PBEsol on HSE06 geometries run on beta-Ga₂O₃, Se_O, charge +3, spin 1/2, on the O site with 3 Ga at a mean 1.91 Å, about C1 symmetry, nucleus: O with 3 Ga at 1.87 to 2.00 Å, 2.57 Å from the atom with the most spin (remark: this charge is never the stable one) finished: ¹⁷O isotropic hyperfine coupling constant = -36.4 MHz, anisotropic ¹⁷O hyperfine coupling constant b (A∥ = a + 2b) = -24.0 MHz, ¹⁷O quadrupole coupling constant = 3.29 MHz, net spin within the atom's Voronoi cell = 0.155 electrons
transition-state theory on RPBE with r2SCAN+rVV10's prefactor run on Mg/NiSi(010) (single adatom, clean surface, Pnma setting with b shortest) (remark: the same calculation in r2SCAN+rVV10 missed its lab check on barriers; probably depends on the cell's size; the thin slab distorts; the surface is metastable, as it has a lower form) finished: single-path hopping rate in the second most favorable direction at 25 °C = 0.00020 s⁻¹, single-path hopping rate in the second most favorable direction at 100 °C = 0.41 s⁻¹, single-path hopping rate in the second most favorable direction at 250 °C = 2500 s⁻¹, single-path hopping rate in the second most favorable direction at 400 °C = 310000 s⁻¹
DFT-PBEsol run on polar orthorhombic (Pca21) HfO₂ with Lu on 6.25% of the cation sites and compensating vacancies on 1.56% of the O sites, (111) film at -2% biaxial strain, one quasi-random Hf30Lu2O63 cell, uniform polarization reversal through the tetragonal structure (remark: not checked against measurements) finished: polarization switching barrier = 49.5 meV per formula unit, energy of the switched state relative to the initial state, with the dopant sites unchanged = 11.3 meV per formula unit, spontaneous polarization Ps (half the switched charge along c) = 53.2 μC/cm²
HSE06-D3(BJ)//r2SCAN+rVV10 run on fluorinated rutile SnO2(110), with 9.3 F per nm², reaction Sn(acnac)2* + 2 F* → Sn vacancy + SnF2(acnac)2(g) (acnac = 4-iminopent-2-en-2-olate) at a top Sn atom (originally bonded to 5 O and 1 F), 1.29 nm² cell (remark: not checked against measurements; a state may be metastable; crowded by its periodic images; sensitive to the slab's thickness) finished: energy change on desorption of the etch product = 3.90 eV
optB86b-vdW run on bilayer of GaSe-type Ga2SSe (Se-Ga-Ga-S from the bottom) on GaS midway between AbbA BaaB and AbbA CbbC stacking, sites lettered from the bottom, anions in capitals, strained to a common lattice (remark: not checked against measurements; sensitive to the choice of valence shells) finished: energy referenced to the AbbA BaaB stacking configuration = 12.95 meV per unit cell, interlayer gap Δz between the interfacial atomic planes = 3.302 Å
r2SCAN on r2SCAN+rVV10 geometries run on (101) surface of α-cristobalite SiO₂ with a single-silanol density of 4.9 nm⁻², W atom (in C10H24N3O3W; bonded to 3 N, and to O of the surface) of the adsorbed product of the step O-W(NtBu)2(NMe2)* + O3 → O-W(NtBu)2(NMeCH2-OOOH)* (earlier: W(NtBu)2(NMe2)2 binds at O-H and loses NMe2 as HNMe2), coverage 0.61 per nm² (remark: the product may have lower forms) finished: ground-state q_Bader(W) = 2.50 e, Bader charge on core-ionised W, counting the hole's positive charge = 2.26 e, screening electrons gained by the adsorbate with the core hole (Bader count, which overstates charge transfer) = 0.22
PBEsol ΔSCF on r2SCAN geometries run on tetragonal SrTiO₃ (I4/mcm), Al_Ti–F_O center, charge 0, on the O site with 2 Ti at 1.96 Å and 4 Sr at 2.76 Å, atom: O with 1 Al at 1.91 Å, 1 Ti at 1.92 Å and 4 Sr at 2.72 to 2.82 Å, 1.9 Å from the defect (remark: such values missed their lab check) finished: O 1s core-level shift relative to the same site in the perfect crystal = 0.07 eV, ΔEB(O 1s) relative to the perfect-crystal O site average = 0.07 eV
PBE0-D3(BJ)//ωB97X-D3(BJ) run on reactant complex of the gas-phase ligand exchange Co(tmeda)Cl2 + Zn(C2H5)2 → Co(tmeda)(C2H5)Cl + Zn(C2H5)Cl, quartet; tmeda: tetramethylethylenediamine (remark: not checked against measurements) finished: H − H(separated reactants) at 298 K = -44.4 kJ mol⁻¹
a mean-field microkinetic model on optB88-vdW//rev-vdW-DF2 (worse than guessing on published processes) run on thermal ALD of Ti5Si3 on Si/Ti-terminated Ti5Si3(0001) from Ti(CH3)2Cp2, then Si2Cl6, then H2, doses: 10 Pa for 2 s then 100 Pa for 10 s then 100 Pa for 10 s, with 5 s purges (remark: this model missed its lab check; the model has no sink for the precursor's carbon, so any that stays limits growth; some by-products' volatility is assumed; saturation is unsure, as dense layers rebuild the surface; etching, with solid TiC favoured; that may be false, as this functional puts deposition too far uphill) finished: net Si growth per cycle at 300 °C = -1.9 atoms/nm², net Ti growth per cycle at 300 °C = -3.2 atoms/nm²
rev-vdW-DF2 run on the reaction cyclo[CH(CH2CH3)CH2CH2CH2CH2]* → cyclo[C(CH2CH3)CH2CH2CH2CH2]* + H* on Co/Si-terminated CoSi2(110) (remark: this method missed its lab check) finished: intrinsic activation energy of the surface step, from the adsorbed reactant = 1.24 eV, transition-state energy relative to the gas-phase reactant = 0.56 eV
r2SCAN+rVV10 run on ferroelectric Pca2_1 Hf₀.₅Zr₀.₅O₂(001) film sandwiched between Ta-terminated TaN(111) electrodes under short-circuit conditions, 8 cation planes thick, ordered alloy, rock-salt TaN strained to fit the film, abrupt single-domain model, polarization counted from cubic fluorite, with 1/2 O added for each outermost cation at its top interface, polarized toward the top interface, planes counted from the interface that the polarization points away from (remark: not checked against measurements; an electrode reconstructed) finished: layer-averaged cation Bader charge (cation layer 7) = 2.66 e, layer-averaged cation Bader charge (cation layer 8) = 2.42 e
DFT-r2SCAN run on boron-doped Si₃Ge (P-4m2) containing 1.9×10²⁰ cm⁻³ of substitutional B_Si (0.521% of that sublattice), ordered alloy, periodic array of neutral dopants, site beside 4 Si, at the undoped r2SCAN lattice, site symmetry -42m, no spin-orbit coupling (remark: the same calculation in HSE06 missed its lab check; another form is close in energy, and other methods may prefer it) finished: hole conductivity effective mass = 0.315 m₀, unscreened plasma energy ħω_p = 0.908 eV
r2SCAN+rVV10//rev-vdW-DF2 run on reaction RuCp2(g) + 17/7 Al(CH3)3(g) → RuAl(s) + 10/7 Al(CH3)2Cp(g) + CpH(g) + 1/2 H2(g) + 16/7 CH4(g) (remark: this method missed its lab check, putting depositions too far uphill) finished: reaction energy (electronic) = -2.00 eV, reaction free energy at 200 °C with each gas at 1 bar = -2.78 eV, reaction free energy at 300 °C with each gas at 1 bar = -2.94 eV, reaction free energy at 400 °C with each gas at 1 bar = -3.09 eV
DD-PBE0 on HSE06 geometries run on m-HfO₂, Os_Hf, charge 0, spin 1, about C1 symmetry, nucleus: O with 1 Os at 1.98 Å and 2 Hf at 2.07 to 2.09 Å, 1.98 Å from the atom with the most spin finished: ¹⁷O isotropic hyperfine coupling constant = -2.15 MHz, anisotropic ¹⁷O hyperfine coupling constant b (A∥ = a + 2b) = -4.04 MHz, ¹⁷O quadrupole coupling constant = -4.23 MHz, net spin within the atom's Voronoi cell = 0.045 electrons
DFT-HSE06 run on theta-Al₂O₃, N_O–V_O center, charge 0, spin 1/2, on the O site with 3 Al at a mean 1.83 Å and the O site with 4 Al at a mean 1.93 Å, about Cs symmetry, nucleus: O with 3 Al at 1.75 to 1.87 Å, 3.41 Å from the atom with the most spin, mean of 2 alike (remark: this charge is never the stable one) finished: ¹⁷O isotropic hyperfine coupling constant = -8.45 MHz, anisotropic ¹⁷O hyperfine coupling constant b (A∥ = a + 2b) = -1.98 MHz, ¹⁷O quadrupole coupling constant = 3.99 MHz, asymmetry parameter of the electric-field-gradient (EFG) tensor = 0.24, net spin within the atom's Voronoi cell = 0.018 electrons, net s-electron spin within the atom's projector augmented-wave sphere = 0.001 electrons
HSE06 on r2SCAN+rVV10 geometries run on polar orthorhombic (Pca21) HfO2 with Y on 6.25% of the cation sites and Nb on 6.25% of the cation sites, (001) film at 0% biaxial strain, one quasi-random Hf28Y2Nb2O64 cell, lowest unconstrained path found for polarization reversal in 32 formula units finished: computed VBM–CBM gap (at the transition state) = 4.66 eV
r2SCAN molecular dynamics run on BN (F4̄3m), PKA on the N sublattice, bonded to 4 B, 184-atom cell at 0 K, kicked along [0.17 -1 0.01], 48° from pointing at a bonded neighbour, on a line that passes 0.6 Å from the N atom 3.6 Å ahead, one trajectory after a recoil of 29.7 eV finished: time to peak potential energy = 26.2 fs, displacement of the primary knock-on atom from its lattice site at maximum potential energy = 2.34 Å, shortest B-B interatomic distance in the supercell during the trajectory = 2.16 Å, d_min(B–N) reached in the cell = 1.22 Å, shortest N-N interatomic distance in the supercell during the trajectory = 1.20 Å
HSE06 on r2SCAN geometries run on a-GaZnO (Ga:Zn = 1:1), Zn atom (bonded to 4 O; 3.24 Å from the defect) at an O vacancy holding one H (charge -1; as H on metal; the missing O was bonded to 2 Ga and 2 Zn; nearest metals Ga at 1.7 Å, Zn at 2.1 Å, Ga at 2.3 Å, Zn at 2.4 Å and Zn at 2.8 Å) (remark: such values missed their lab check; a learned potential made the glass; it may ionize in a larger cell; metals trap two of the electrons; the sign means little, as η is near 1) finished: ⁶⁷Zn NQCC (C_Q) = -11.6 MHz
HISS run on N_O substitutional defect near the Al₂O₃/Al₀.₂₅Ga₀.₇₅N(0001) interface, 1.7 Å into the amorphous Al2O3 from interface 2, the N face, (000-1), of Al0.25Ga0.75N against Al2O3, at a site bonded to 3 Al, Fermi level at the VBM of Al0.25Ga0.75N, against N2 molecules and O2 molecules (remark: one site in one model; includes a wider rearrangement of the stack; not converged with the cell's size; not checked against measurements) finished: defect formation energy E_f for q = +3 = 2.64 eV, defect formation energy E_f for q = +2 = 2.91 eV
a mean-field microkinetic model on r2SCAN+rVV10//rev-vdW-DF2 (worse than guessing on published processes) run on thermal AB-cycle ALD of NiAl (A = Ni(PF₃)₄, B = Al(CH₃)₃) on Al/Ni-terminated NiAl(110), doses: 10 Pa for 2 s then 100 Pa for 10 s, with 5 s purges (remark: this model missed its lab check; saturation is unsure, as dense layers rebuild the surface; no growth of NiAl, with solid C favoured; that may be false, as this functional puts deposition too far uphill) finished: net Al growth per cycle at 300 °C = 0.037 atoms/nm², net Ni growth per cycle at 300 °C = 0.00 atoms/nm²
DFT-r2SCAN run on amorphous oxide with a metal composition of In:Ga:Zn = 3:1:1, Zn atom (neighbours O at 1.94, 1.99 and 2.00 Å; H at 1.74 Å; nearest metal In at 2.85 Å; 1.74 Å from the defect) at an O vacancy holding one H (charge 0; as H on metal; the missing O was bonded to 2 In and 1 Zn; nearest metals In at 1.9 Å, Zn at 2.0 Å, In at 2.5 Å, Ga at 3.3 Å and In at 3.5 Å) (remark: a learned potential made the glass; it may ionize in a larger cell; this form is never the stable one in HSE06) finished: s-channel spin population in the atom's projector augmented-wave sphere = -0.001 electrons, p component of the local spin magnetization in the PAW sphere = 0.007 electrons, local d spin magnetization in the PAW sphere = 0.014 electrons
DD-r2SCAN run on hafnon (HfSiO₄), Sc_Hf, net spin 2 μB at charge +1 and 1 μB at charge 0 (remark: the same atoms are lower as another defect; a real capture probably passes through an excited state; from an extrapolated curve; such barriers missed their lab check, and real ones can be far lower) finished: classical h⁺ capture barrier (CCD curve crossing, q_initial = 0) = 0.03 eV, ΔEb for h⁺ capture (Marcus), initial charge state 0 = 0.04 eV
PBEsol on r2SCAN geometries run on Nb substituting for W in amorphous W₃₆Si₁₄N₅₀, mean over sites (remark: not checked against measurements; a learned potential made the glass) finished: substitution energy relative to bulk Nb and bulk W = -1.19 eV
rev-vdW-DF2 run on CH₃CHOH adsorbed on Rh(111) precovered with 1.3 hfac per nm², 1.57 nm² cell, hfac: hexafluoroacetylacetonate finished: net Bader charge of the adsorbate = 0.04 e, adsorption-induced work function change = -0.37 eV, harmonic ν_max of the adsorbate = 3489 cm⁻¹